Computed values

formula & system & functional & remark & interatomic distance between bonded C and H atoms [angstrom] & C-C bond distance [angstrom] \\
\hline
a-SiO2 with OH coverage of 4.1 nm⁻² & C atom (in a molecule with no bond to the surface; bonded to 3 H and C; 0.5 Å below the adsorbate-free surface's top heavy atom) of intact adsorbed GaEt3, adsorbed at an areal density of 0.69/nm² & r²SCAN+rVV10 & one small patch, and a learned potential made the glass; the surface is metastable, as it has a lower form & 1.10 & 1.53 \\